DFT results

Within rev-vdW-DF2, a lead dopant on an arsenic site (Pb_As) (next to 3 Se) in As2SSe2 [P-1] (1 out of 12) (remark: doubtful: it includes the strain energy of another functional's geometry) is found to have a substitutional energy of -0.27 eV.
The (100) surface plane of titanium telluride Ti5Te [Cmmm] (4.0 Å slab) was studied in r²SCAN, where its calculated Eg equals 0.00 eV.
The (010) surface plane of indium zirconium fluoride In2ZrF6 [C2/m] (3.9 Å slab) was studied in r²SCAN, where its electron affinity χ equals 2.65 eV.
Within r2SCAN+rVV10, a two-dimensional structure of vanadium molybdenum niobium sulfide VMoNbS6 is found to have an electron affinity χ of 5.96 eV.
A neutral silver-on-magnesium antisite (Ag_Mg) (next to 4 Ag, 3 Ga and 7 Mg) in Mg6Ag2Ga intermetallic [P-3m1] (36 atoms per supercell) was studied in HSE06, where its N(E) within ~0.4 eV of EF equals 0.251 states/eV per atom.
The (010) surface of Cd3Zn2SeTe4 [Imm2] (8.8 Å film) was studied in WC (remark: doubtful: it includes the strain energy of another functional's geometry), where its surface energy per unit area equals 0.34 J m-2.
The (001) surface of NiTi [P21/m] (18.6 Å film) was studied in rMS-RPBEl (remark: doubtful: it includes the strain energy of another functional's geometry), where its surface energy per unit area equals 1.82 J m-2.
Within HSE06, eta-Fe5Si3 is found to have a N(E) within ~0.4 eV of EF of 0.245 states/eV per atom, a spin polarisation in the vicinity of the Fermi level of -23.32 % and a highest spin magnetic moment among all atomic sites of 2.539 Bohr magnetons. As measured, Fe5Si3 (P63/mcm) has an ordered moment of 1.05 μB (Mn5Si3 type, for Fe, one of two inequivalent Fe sites).